Calculated properties

SnInAgMg in No. 216 was studied in revPBE+D3(BJ), where its average volume per atom equals 21.9 Å³ per atom.
Sr2SnTiO6 in P4/mmm was studied in PBE+U, where its computed minimum direct energy gap equals 2.667 eV.